Computed values

At the r²SCAN level, tetragonal YNi$_2$In$_4$ (I4/mmm) shows an electronic DOS in a window of about ±0.2 eV centered on the Fermi energy of 0.584 states/eV per atom.

At the r²SCAN+rVV10 level, BaMgAu (P4/nmm) shows an electronic DOS in a window of about ±0.2 eV centered on the Fermi energy of 0.694 states/eV per atom.

At the r²SCAN+SOC level, cubic CrFe$_4$Pd (F$\bar{4}$3m) shows an electronic DOS in a window of about ±0.2 eV centered on the Fermi energy of 0.656 states/eV per atom, a highest spin moment of any atom of 3.464 μ_B and a magnitude of the largest atomic orbital magnetic moment of 0.047 μ_B.

According to r²SCAN+rVV10, cubic ScTiCo$_4$ (F$\bar{4}$3m) (cell parameters taken from ScHfCo$_4$) (remark: doubtful) has an electronic DOS in a window of about ±0.2 eV centered on the Fermi energy of 0.852 states/eV per atom, a near-E$_F$ spin polarization of -28.84 % and a highest spin moment of any atom of 1.495 μ_B.

At the N12 level, tetragonal BaMnGa$_2$Ge (P4/mmm) (+2.4% biaxial strain parallel to (100), zero out-of-plane strain) shows an electronic DOS in a window of about ±0.2 eV centered on the Fermi energy of 0.457 states/eV per atom, an E$_{strained}$ − E$_{unstrained}$ of 15.98 meV/atom and an average in-plane stress (tensile positive) of 5.050 GPa.

At the HSE06 level, HfMoSe2Te2 (P-6m2) (on the lattice of TiMoSe2Te2) shows an electronic DOS in a window of about ±0.2 eV centered on the Fermi energy of 0.333 states/eV per atom.

According to SG4, tetragonal W$_8$Hg (I4/mmm) has an electronic DOS in a window of about ±0.2 eV centered on the Fermi energy of 0.739 states/eV per atom.

At the HSE06 level, L12 Ni$_3$Fe (-2% axial strain in the [110] direction) shows an electronic DOS in a window of about ±0.2 eV centered on the Fermi energy of 0.186 states/eV per atom, a near-E$_F$ spin polarization of 15.43 %, a highest spin moment of any atom of 3.564 μ_B, an E$_{strained}$ − E$_{unstrained}$ of 4.300 meV/atom and a σ (uniaxial, tension positive) of -5.955 GPa. Experiment gives unstrained Ni3Fe (Cu3Au type (L1_2), Pm-3m) an ordered moment of 2.97 μB (for Fe, 298 K, neutron diffraction and magnetization).

According to HSE06, zinc-blende CuO (+2.4% strain along the [110] axis, no transverse cell relaxation) (remark: doubtful: the cells may differ in a second way, such as a distortion that only some of them made, so their differences needn't come from the stated change) has an electronic DOS in a window of about ±0.2 eV centered on the Fermi energy of 0.837 states/eV per atom, an E$_{strained}$ − E$_{unstrained}$ of 3.469 meV/atom and a σ (uniaxial, tension positive) of 3.814 GPa.

At the PBEsol level, Au4AgIn (C2/m) shows an electronic DOS in a window of about ±0.2 eV centered on the Fermi energy of 0.321 states/eV per atom, a G$_{Hill}$ of 19.65 GPa, a Young's modulus (Voigt–Reuss–Hill average) of 56.36 GPa, an intraband plasma frequency ω$_p$ (isotropic average) of 7.763 eV, a directionally averaged resistivity–mean free path product of 9.758 10⁻¹⁶ Ω m² and a Hill-averaged Poisson ratio of 0.434.

At the BLYP level, hexagonal CaNiZn$_4$ (P$\bar{6}$m2) (cell parameters taken from CaNiCu$_4$) shows an electronic DOS in a window of about ±0.2 eV centered on the Fermi energy of 0.504 states/eV per atom.

At the LDA level, VW (Cmme) (on the lattice of TaW) shows an electronic DOS in a window of about ±0.2 eV centered on the Fermi energy of 1.045 states/eV per atom and a mean magnitude of the group velocity on the Fermi surface of 3.832 10⁵ m/s.

At the rMS-RPBEl level, tetragonal Mg$_4$PdSn (I422) shows an electronic DOS in a window of about ±0.2 eV centered on the Fermi energy of 0.418 states/eV per atom.

At the SCAN+rVV10 level, cubic NbNiCuIn (F$\bar{4}$3m) shows an electronic DOS in a window of about ±0.2 eV centered on the Fermi energy of 0.493 states/eV per atom and a mean magnitude of the group velocity on the Fermi surface of 4.120 10⁵ m/s.

According to r²SCAN+rVV10+SOC, Ta3Tl (P4/mmm) has an electronic DOS in a window of about ±0.2 eV centered on the Fermi energy of 0.502 states/eV per atom and a mean magnitude of the group velocity on the Fermi surface of 3.777 10⁵ m/s.

According to r²SCAN, orthorhombic TiTaN$_2$ (Pmmn) (cell parameters taken from TiMoN$_2$) has an electronic DOS in a window of about ±0.2 eV centered on the Fermi energy of 0.351 states/eV per atom.

According to mBEEF, rhombohedral TiTa$_4$ (R$\bar{3}$m) ((0001) in-plane biaxial strain of -2.4%) has an electronic DOS in a window of about ±0.2 eV centered on the Fermi energy of 1.505 states/eV per atom, an E$_{strained}$ − E$_{unstrained}$ of 17.26 meV/atom and an average in-plane stress (tensile positive) of -6.211 GPa.

At the AM05 level, hexagonal CoCu$_2$ (P$\bar{6}$2m) shows an electronic DOS in a window of about ±0.2 eV centered on the Fermi energy of 1.351 states/eV per atom, a near-E$_F$ spin polarization of -72.81 % and a highest spin moment of any atom of 1.538 μ_B.

According to rVV10, NaCl-type LaO (+3% biaxial strain parallel to (001), zero out-of-plane strain) has an electronic DOS in a window of about ±0.2 eV centered on the Fermi energy of 0.591 states/eV per atom, a mean magnitude of the group velocity on the Fermi surface of 6.145 10⁵ m/s, an E$_{strained}$ − E$_{unstrained}$ of 26.56 meV/atom and an average in-plane stress (tensile positive) of 7.625 GPa.

According to HSE06, cubic LiBa$_2$TiO$_6$ (Fm$\bar{3}$m) (cell parameters taken from LiBa$_2$RuO$_6$) has an electronic DOS in a window of about ±0.2 eV centered on the Fermi energy of 0.421 states/eV per atom, a near-E$_F$ spin polarization of -100 % and a highest spin moment of any atom of 0.534 μ_B.

According to AM05, Mn2CoSn (F-43m) has an electronic DOS in a window of about ±0.2 eV centered on the Fermi energy of 1.317 states/eV per atom and a mean magnitude of the group velocity on the Fermi surface of 2.133 10⁵ m/s.

At the PBEsol level, rhombohedral Mg$_3$Ti$_2$ (R$\bar{3}$m) (cell parameters taken from Mg$_3$Hf$_2$) shows an electronic DOS in a window of about ±0.2 eV centered on the Fermi energy of 0.821 states/eV per atom.

According to vdW-DF-cx, tetragonal BaSrTa$_2$O$_6$ (P4/mmm) (+2.4% [001]/[110] shear strain) has an electronic DOS in a window of about ±0.2 eV centered on the Fermi energy of 0.238 states/eV per atom, an E$_{strained}$ − E$_{unstrained}$ of 1.625 meV/atom and a tangential stress of 1.667 GPa.

At the LDA (VWN) level, tetragonal V$_4$PdZn (P4/mmm) (cell parameters taken from V$_4$NiZn) shows an electronic DOS in a window of about ±0.2 eV centered on the Fermi energy of 0.976 states/eV per atom.

At the PBEsol level, hexagonal Ni$_3$In (-0.8% axial strain in the [1$\bar{1}$00] direction) shows an electronic DOS in a window of about ±0.2 eV centered on the Fermi energy of 1.113 states/eV per atom, a near-E$_F$ spin polarization of -39.28 %, a highest spin moment of any atom of 0.185 μ_B, an E$_{strained}$ − E$_{unstrained}$ of 0.441 meV/atom and a σ (uniaxial, tension positive) of -1.325 GPa.

At the r²SCAN level, rhombohedral Nb$_2$W$_5$ (R$\bar{3}$m) ((0001) in-plane biaxial strain of -0.5%) shows an electronic DOS in a window of about ±0.2 eV centered on the Fermi energy of 0.379 states/eV per atom, an E$_{strained}$ − E$_{unstrained}$ of 1.096 meV/atom and an average in-plane stress (tensile positive) of -1.995 GPa.

At the PBEsol level, Zr4AgGa (I422) shows an electronic DOS in a window of about ±0.2 eV centered on the Fermi energy of 1.093 states/eV per atom, a G$_{Hill}$ of 33.51 GPa, a Young's modulus (Voigt–Reuss–Hill average) of 91.69 GPa, an elastic constant C$_{11}$ of 161.3 GPa, an elastic constant C$_{12}$ of 86.40 GPa and an elastic constant C$_{13}$ of 96.23 GPa.

At the WC level, tetragonal CaMgRh$_2$N$_2$ (P4/mmm) shows an electronic DOS in a window of about ±0.2 eV centered on the Fermi energy of 0.489 states/eV per atom.

According to MS1, hexagonal PdAgO$_2$ (P6$_3$/mmc) has an electronic DOS in a window of about ±0.2 eV centered on the Fermi energy of 0.702 states/eV per atom.

According to r²SCAN+rVV10, ZrAuIn (P63/mmc) has an electronic DOS in a window of about ±0.2 eV centered on the Fermi energy of 0.314 states/eV per atom.

According to r²SCAN, Ni2AuPb (P4/mmm) has an electronic DOS in a window of about ±0.2 eV centered on the Fermi energy of 0.493 states/eV per atom and a mean magnitude of the group velocity on the Fermi surface of 4.441 10⁵ m/s.

According to LDA, tetragonal V$_3$Te$_2$ (I4/mmm) has an electronic DOS in a window of about ±0.2 eV centered on the Fermi energy of 0.738 states/eV per atom.